Calculated properties

r2SCAN+rVV10 predicts that the V-terminated SrVO3 (001) (cubic perovskite structure)/Re (0001) interface has a work of separation of 2.10 J/m², a work of adhesion (at most twice the metal's surface energy) of 2.10 J/m², a contact angle of 110 degrees and a spacing of 2.10 Å.